amorphous Si2N2O with 1.7 NH2, 3.4 OH and 3.4 NH per nm², reaction O-H* + Ru(PhEt)(Et-chd) → O-Ru(PhEt)(Et-chd·H)* (Ru(PhEt)(Et-chd) = (1-ethyl-1,4-cyclohexadiene)(ethylbenzene)ruthenium), 1.18 nm² cell, gas at 10 Pa by transition-state theory on HSE06-D3(BJ)//r²SCAN+rVV10 (remark: r2SCAN+rVV10 missed its lab check on sticking probabilities; a lower path may exist; its edge-sharing tetrahedra may be unusually reactive; one patch of a glass that a learned potential made; the product can fall back, so it assumes a further step that takes 1 s; the slab has a lower form) => log10 of the net turnover frequency in s⁻¹ at 150 °C, neglecting competing reactions -13.3, log10 of the net turnover frequency in s⁻¹ at 250 °C, neglecting competing reactions -13.9, log10 of the net turnover frequency in s⁻¹ at 350 °C, neglecting competing reactions -14.3, log10 of the net turnover frequency in s⁻¹ at 450 °C, neglecting competing reactions -14.5
bare Mo(110) slab, reaction MoO2Cl2 → MoO2Cl* + Cl* at a full inhibitor layer of CF3C2H4SH (bound by CF3C2H4SH → C3H4SF3* + ½ H2; 5.9 per nm²), in-plane cell area 1.54 nm² by r²SCAN+rVV10 (remark: not checked against measurements; from a constrained structure, not a true saddle; the inhibitors move aside, over an unknown barrier; the top may be a constrained point on the way into the layer) => apparent barrier (transition state vs. separated reactants) 2.65 eV